compound & space group & theory & result \\
\hline
CsKH2 & I41/amd & r2SCAN+rVV10 & net magnetization 0.00 Bohr magnetons per atom \\
cobalt hydroxide fluoride & #31 & r2SCAN & ρ$_{calc}$ 4.40 g/cm³; E$_{compound}$ − E$_{competing}$ phases -6 meV per atom; cohesive energy per atom 4.23 eV per atom \\
gadolinium arsenate & #63 & r2SCAN+rVV10 & ρ$_{calc}$ 6.14 g/cm³; E$_{compound}$ − E$_{competing}$ phases 59 meV per atom; cohesive energy per atom 5.70 eV per atom \\
Ni$_4$ZnO$_5$ & #160 & r2SCAN+U & V/N 9.7 A^3/atom \\
silver chromium diselenide & #160 & r2SCAN & ρ$_{calc}$ 6.46 g/cm³; E$_{compound}$ − E$_{competing}$ phases 31 meV per atom; cohesive energy per atom 3.40 eV per atom \\
Ni$_5$YGe$_2$Si & #63 & r2SCAN & ρ$_{calc}$ 7.32 g/cm³; E$_{compound}$ − E$_{competing}$ phases 53 meV per atom; cohesive energy per atom 4.96 eV per atom; density of states at the Fermi energy 0.55 per eV per atom \\
PdBrCl & #4 & HSE06 & calculated lowest direct bandgap 2.12 eV \\
PdPb$_2$TeO$_6$ & #148 & r2SCAN & ΔE$_f$ -1.00 eV per atom \\
BeNi$_4$Si & #123 & r2SCAN & net magnetization 0.00 Bohr magnetons per atom \\
BaNiO3-type barium titanium sulfide & - & r2SCAN & ΔE$_f$ -1.94 eV per atom \\
ordered Cs$_{0.5}$K$_{0.5}$BeVO$_4$ & #164 & r2SCAN+rVV10 & ρ$_{calc}$ 3.37 g/cm³; cohesive energy per atom 5.70 eV per atom \\
Ti2AgHg & P4/mmm & optB86b-vdW & ΔE$_f$ -0.01 eV per atom \\